DFT results

DFT (r2SCAN) gives Ni$_{4}$MgSc in F$\bar{4}$3m (element: H) a mean binding energy of the H atoms taken up on filling of 0.09 eV.
DFT (r2SCAN) gives Zn$_{3}$PtRh$_{2}$U$_{3}$ in P$\bar{6}$2m (element: H) a mean binding energy of the H atoms taken up on filling of 0.08 eV.
DFT (r2SCAN) predicts that GaRh$_{3}$Er$_{2}$ in R$\bar{3}$m (element: H) has a mean binding energy of the H atoms taken up on filling of 0.27 eV.
DFT (r2SCAN) gives MgCu2-type Pt$_{2}$Ba (element: H) a mean binding energy of the H atoms taken up on filling of 0.09 eV.
DFT (r2SCAN) gives IrMnHf$_{2}$ in Cmcm (element: H) a mean binding energy of the H atoms taken up on filling of 0.29 eV.
DFT (r2SCAN) predicts that InNi$_{4}$Ca in F$\bar{4}$3m (element: H) has a mean binding energy of the H atoms taken up on filling of 0.46 eV.
DFT (r2SCAN) predicts that LaRhN in P4/mmm (element: H) has a mean binding energy of the H atoms taken up on filling of 0.41 eV.
DFT (r2SCAN) predicts that ZnNi$_{4}$Np in F$\bar{4}$3m (element: H) has a mean binding energy of the H atoms taken up on filling of 0.04 eV.
DFT (r2SCAN) predicts that Heusler Cu2TiIn in Fm-3m (element: H) has a mean binding energy of the H atoms taken up on filling of -0.21 eV.
DFT (r2SCAN) predicts that CuYGe in P6$_{3}$/mmc (element: H) has a mean binding energy of the H atoms taken up on filling of 0.10 eV.